1. W3Mo5N8 [Cm]: DFT (PBE) electronic DOS in a window of about ±0.4 eV centered on the Fermi energy 0.398 states/eV per atom